## W2Zr3 [I4/mmm, No. 139]
HSE06 results
elastic constant C33: 109.6 GPa
elastic constant C44: 25.06 GPa
VRH Poisson's ratio: 0.368
aggregate compressional wave velocity VP: 3.789 km/s
isotropic aggregate VS: 1.729 km/s
Debye temperature ΘD from the average sound velocity: 214.0 K

## Zn4S2SeTe [R3m]
PBEsol results
elastic constant C33: 122.7 GPa
elastic constant C44: 24.90 GPa
VRH Poisson's ratio: 0.303
aggregate compressional wave velocity VP: 4.567 km/s
isotropic aggregate VS: 2.426 km/s
Debye temperature ΘD from the average sound velocity: 287.8 K